DFT results

Calculations on the reaction Ru(EtCp)2(g) + 4 HCHO(g) → Ru(s) + 7 C2H2(g) + 4 CO(g) + 6 H2(g) with RPBE//rev-vdW-DF2 (remark: this method missed its lab check, putting depositions too far uphill) yield an electronic contribution to the reaction energy of 17.16 eV, a reaction free energy at 200 °C with each gas at 1 bar of 6.85 eV, a reaction free energy at 300 °C with each gas at 1 bar of 5.07 eV and a reaction free energy at 400 °C with each gas at 1 bar of 3.27 eV.